Simulation summary

compound, space group, method, electron density-of-states effective mass on the n side [m₀], calculated offset of the lowest direct gap above the band gap [eV]
BeIn2SnAs2P2, Fmm2, HSE06 with spin-orbit coupling, 0.30, 0.00